DFT results

| Compound | Space group | Case | Functional | Remark | me* [mₑ] |
|---|---|---|---|---|---|
| Ba₄Zn₂PNAs₂ | Pm | -0.5% biaxial strain in the (001) plane | r2SCAN | doubtful | 0.34 |
| C₁₂H₁₆HgN₂S₈ | C2/m | - | rVV10 | - | 1.44 |
| Zr₃Pt₂NiGe₃ | P3m1 | -0.5% biaxial strain in the (11-20) plane | PBEsol | doubtful | 1.14 |
| NaLiPb₂Cl₆ | R3 | - | HSE06 | - | 1.31 |
| CaCu2Se2 | P-3m1 | - | r2SCAN | - | 0.14 |
| Li₃ClI₂ | Imm2 | - | SCAN+rVV10 | doubtful | 0.52 |
| HfSi₂O₆ | C222 | - | mBJ | - | 4.98 |
| C₄H₂₀Cl₆Ir₂O₆ | P1̄ | -0.8% biaxial strain in the (001) plane | r²SCAN+D3(BJ) | doubtful | 3.98 |
| wurtz-stannite AgCd₂GaS₄ | - | -3.6% uniaxial strain along [001] | r2SCAN | - | 0.17 |
| Mg3LuSc2N3O3 | C2/m | - | HSE06 | - | 0.29 |
| n-decane (C₁₀H₂₂) | - | at 1 GPa | mBJ | - | 1.04 |
| NaYSSe | R3m | - | mBJ | - | 0.65 |